Simulation summary

Crystal  Symmetry  System  Theory  Remark  Result
KLiCu2Te2  P-3m1  -  GGA-PBE  -  enthalpy of formation -0.6 eV atom⁻¹
rock-salt TiC  Fm-3m  under an applied pressure of 5 GPa  AM05  without LO-TO splitting  top zone-centre optical mode 562 cm⁻¹